Calculated properties

compound & symmetry & case & method & remark & result \\
\hline
otherwise clean Ge(001)-2×1, strained by +1.5% in its plane & - & reaction BH2* → BH* + H* (decomposition of an adsorbed fragment; the group's H moves to a surface Ge atom that is three or more bonds from its site, and its B atom bonds to a surface Ge atom that is bonded to its site) at the two atoms of one dimer (Ge-BH2 and Ge-H), 2.64 nm² cell & rev-vdW-DF2//r2SCAN+rVV10 & not checked against measurements; the surface rearranged as it relaxed & reaction energy 0.59 eV; reaction energy for forming the product at the most favourable site found 0.23 eV \\
H_i near the interfaces of the HfO$_2$/SiO$_2$/Si(001) stack & - & d = 0.2 Å into a-SiO$_2$ from interface #1, Si(001) (upper face)/SiO$_2$, CN = 2 (to Si) for q = +1, CN = 1 (to Si) for q = -1 & HISS & one site in one model; its depth differs with its charge; the same calculation in HSE06 missed its lab check & effective correlation energy U_eff at charge state 0 0.06 eV \\
ordered Hf$_{0.5}$Zr$_{0.5}$O$_2$ & No. 4 & Zr-site As (AsZr), ordered phase of the alloy & DD-RSH-CAM & this method missed its lab check & highest thermodynamically stable charge state 1 e; lowest stable net charge -1 e \\
gas-phase dissociation Al(NEtMe)2 → Al(NEtMe) + NEtMe & - & - & r2SCAN-D4//ωB97X-D3(BJ) & not checked against measurements & BDE at 0 K 2.04 eV \\
amorphous oxide with a metal composition of In:Ga:Zn = 4:1:1 & - & In atom (bonded to 6 O; 3.45 Å from the defect) at interstitial H (charge +1; as a hydroxyl; nearest metals In at 2.4 Å, In at 2.8 Å, In at 2.8 Å, In at 2.9 Å and Ga at 3.0 Å) & LAK on r2SCAN geometries & such values missed their lab check, which had only other elements; a learned potential made the glass & ¹¹⁵In C_Q -141 MHz \\
gas-phase silylation Pt(acac)2 + SiH4 → Pt(SiH3)(acac) + Hacac & - & Hacac: acetylacetone (enol), acac: acetylacetonate & ωB97X-D3(BJ) & - & length of the newly formed H–O bond in the second product 1.01 Å; Mayer bond order of the second product's new hydrogen–oxygen bond 0.86 \\
NH$_3$ adsorbed on the hydrogen-terminated Si$_{0.5}$Ge$_{0.5}$(100) surface with a (2×1) dimer reconstruction and a single H on each dimer atom & - & 0.82 intact molecules per nm² & RPBE-D3//r2SCAN+rVV10 & not checked against measurements; one random arrangement of the alloy & E$_{slab}$+ads − E$_{slab}$ − E$_{ads}$,free -0.24 eV \\
amorphous Al2O3 on amorphous SiO2 & - & mean line of the regular O atoms inside the amorphous Al2O3 in a stack & HSE06 ΔSCF & one small model of the interface & XPS binding energy of O 1s from the valence-band edge of amorphous Al$_2$O$_3$, with single-line calibration to experiment 528.57 eV \\
[VCl$_6$]⁻ in aqueous solution & - & oct., spin mult. 1 & ωB97M-V/SMD//B3LYP-D4 with no outer waters & - & V charge in Knizia's intrinsic atomic orbital scheme 1.05 e; mean q$_{IAO}$ per Cl ligand -0.34 e \\
diamond (C) & - & diffusion of C-site Sn via C vacancies, path: the lowest for long-range travel, charge -2 & DFT-r2SCAN & depends on the cell's size & migration energy barrier 9.91 eV \\
the gas-phase ion-pair formation e⁻ + Ir(OAc)3 → Ir(OAc)2⁺ + OAc⁻ + e⁻ & - & - & B2GP-PLYP-D3(BJ)//ωB97X-D3(BJ) & not checked against measurements & minimum energy thermochemically required for the reaction at 0 K 8.20 eV \\
CO on an otherwise clean Al(111) surface & - & 0.91 intact molecules per nm² & r2SCAN+rVV10 & some Bader basins are ill defined & total Bader charge summed over the adsorbate atoms, net of nuclear charge -0.48 e \\